Within ωB97M-V//r2SCAN+rVV10, the reaction [C5H7O2]* + Hf(OtBu)4 → OtBu* + [C5H7O2]Hf(OtBu)3 (Hf(OtBu)4 = tetrakis(tert-butoxo)hafnium) at a full inhibitor layer of acetylacetone (enol) (bound by Hacac + NH2* → C5H7O2* + NH3; 3.4 per nm²) on NH₂/NH-terminated amorphous Si₃N₄ (4.3 NH₂/nm², 4.3 NH/nm²) (1.16 nm² of surface per supercell) (remark: not checked against measurements; from a constrained structure, not a true saddle; its edge-sharing tetrahedra may be unusually reactive; one patch of a glass that a learned potential made; the slab has a lower form) is found to have a transition-state energy (relative to the separated reactants) of 5.81 eV. the reaction cyclo[C(CC)CHCHC(CH)CHCH]* → cyclo[C(C)CHCHC(CC)CHCH]* + H* on Ru(0001) was studied in rev-vdW-DF2 (remark: this method missed its lab check), where its activation barrier from the adsorbed reactant equals 0.52 eV. Within HISS, a magnesium-for-hafnium substitution (MgHf) in HfZrO₄ (hafnium zirconate) in Pc, no. 7 (total magnetic moment 1 μB for q = +1 and 0 μB for q = 0, metastable configuration at q = 0) (remark: the same atoms are lower as another defect; the host also self-traps holes; such barriers missed their lab check, and real ones can be far lower) is found to have a classical capture barrier from the configuration-coordinate curves (hole capture at charge 0) of 0.01 eV and a Marcus capture barrier (hole capture at charge 0) of 0.01 eV. The reaction [S]* + MoCl5 → Cl* + [S]MoCl4* at a full inhibitor layer of benzenethiol (bound by PhSH → C6H5* + S* + ½ H2; 2.0 per nm²) on bare W(110) slab (1.48 nm² of surface per supercell) was studied in r2SCAN+rVV10 (remark: not checked against measurements; from a constrained structure, not a true saddle), where its transition-state energy (relative to the separated reactants) equals -1.49 eV and its activation barrier (from the adsorbed state) equals 0.68 eV. A free-standing 0.88 nm thick (100) film of CoSi in P213 (16 atomic layers, both faces Co/Si-terminated and cut 0.87 Å above the next Co/Si layer) was studied in PBEsol on rescaled r2SCAN geometries (remark: not checked against measurements), where its excess energy over the bulk crystal (0 K) equals 0.347 eV/atom and its excess energy per nominal surface area (0 K) equals 2.31 J/m². the dissociative attachment of a free electron to RhF₂(OH) (gas phase, products RhF(OH)⁻ and F) was studied in ωB97M-V//ωB97X-D3(BJ) (remark: not checked against measurements), where its thermochemical threshold energy at 0 K equals 0.64 eV. Within GGA-PBEsol, Sr-doped polar orthorhombic ZrO₂ (Pca2₁) with Sr on 3.12% of cation sites and charge-compensating vacancies on 1.56% of O sites ((001) film, -2% biaxial strain, Zr₃₁SrO₆₃ SQS cell, homogeneous polarization switching via the tetragonal phase) (remark: the same calculation in r2SCAN+rVV10 missed its lab check; real films switch at far lower fields) is found to have an intrinsic coercive field from the path's steepest slope (forward) of 8.5 MV/cm and an intrinsic coercive field from the path's steepest slope (backward) of 5.4 MV/cm. A hydrogen-for-oxygen substitution (HO) in ZnInGaO₄ (IGZO) in R3m, no. 160 (ordered approximation, O position with 1 Ga + 3 Zn in the first coordination shell, net defect charge +1) was studied in GGA-PBEsol, where its on-site force constant of H (softest direction) equals 2.1 eV/Å², its on-site force constant of H (intermediate direction) equals 2.9 eV/Å² and its on-site force constant of H (stiffest direction) equals 3.1 eV/Å². An O atom (bonded to 4 Ga; 2.69 Å from the defect) at interstitial H (charge +1; as a hydroxyl; nearest metals In at 2.4 Å, Ga at 2.5 Å, In at 2.6 Å, Ga at 3.0 Å and Ga at 3.4 Å) in amorphous InGaO_x (In/Ga = 1/5) was studied in r²SCAN (remark: not checked against measurements; a learned potential made the glass; without the cell's charged background, about 0.2 eV higher per unit of positive charge; with the core hole its sign may differ), where its initial-state O 1s binding-energy shift (relative to its element's mean in the defect-free film) equals -0.20 eV and its initial-state O 1s binding-energy shift (relative to the same atom without the defect) equals 0.08 eV. Tantalum on a copper site at a coherent twin boundary (CTB) on (111) in Cu (copper) in Fm3̄m, no. 225 was studied in r²SCAN (remark: not checked against measurements), where its segregation energy (on the site nearest the fault plane, negative if bound) equals 0.052 eV and its segregation energy (on the lowest site near the fault, negative if bound) equals -0.012 eV. Within r²SCAN, an In atom (bonded to 6 O; 2.71 Å from the defect) at interstitial H (charge -1; as a hydroxyl; nearest metals Ga at 2.4 Å, In at 2.7 Å, In at 2.8 Å, In at 2.8 Å and In at 3.2 Å) in amorphous InGaO_x (In/Ga = 2/1) (remark: such values missed their lab check, which had only other elements; a learned potential made the glass; it may ionize in a larger cell; metals trap two of the electrons, and in HSE06 such forms are almost never as stable as charge +1) is found to have a quadrupole coupling C_Q of ¹¹⁵In of 197 MHz and a field-gradient asymmetry η of 0.46. Within PBEsol on r2SCAN geometries, the (111) CTB in InP (indium monophosphide) in F4̄3m, no. 216 (rotational twin, 3% compressive strain normal to the plane, including the work against the corresponding constant stress) (remark: not checked against measurements) is found to have a fault energy of 12.4 mJ/m². Within HSE, a nitrogen-for-oxygen substitution (NO) in ferroelectric orthorhombic hafnium(IV) oxide (charge 0, spin 1/2, on the O site with 3 Hf at a mean 2.10 Å, about C1 symmetry, nucleus: O with 4 Hf at 2.12 to 2.26 Å, 2.8 Å from the atom with the most spin) (remark: the electron may be partly the host's own) is found to have a principal ¹⁷O hyperfine value (smallest in size) of -4.55 MHz, a principal ¹⁷O hyperfine value (middle in size) of -4.61 MHz, a principal ¹⁷O hyperfine value (largest in size) of -16.9 MHz and a core-polarization part of the isotropic ¹⁷O hyperfine coupling of 3.12 MHz. Within PBE0-D3(BJ)//ωB97X-D3(BJ), the gas-phase dissociative ionization e⁻ + ZrCl3(acac) → ZrCl3 + acac⁺ (rearranged) + 2 e⁻ (acac: acetylacetonato) (remark: not checked against measurements) is found to have a thermochemical threshold energy at 0 K of 13.44 eV. the reaction Mo(N(CH3)2)3* → Mo(N(CH3)2)2* + N(CH3)2* on Si-terminated hexagonal MoSi2(10-11) was studied in harmonic transition-state theory on RPBE//rev-vdW-DF2 (remark: the saddle has no imaginary mode on a rigid slab), where its log10 of the forward rate constant in s⁻¹ (200 °C) equals 13.0, its log10 of the forward rate constant in s⁻¹ (300 °C) equals 13.1, its log10 of the forward rate constant in s⁻¹ (400 °C) equals 13.1 and its log10 of the backward rate constant in s⁻¹ (300 °C, per site at unit coverages) equals 2.4. The reaction O-H* + AsH3 → O-AsH2* + H2 on amorphous SiO₂ film surface with an areal OH density of 4.1/nm² (1.45 nm² of surface per supercell) was studied in ωB97M-V//r2SCAN+rVV10 (remark: r2SCAN+rVV10 missed its lab check on barriers; one patch of a glass that a learned potential made; the slab has a lower form), where its activation barrier (from the adsorbed state) equals 2.77 eV and its transition-state energy (relative to the separated reactants) equals 2.34 eV.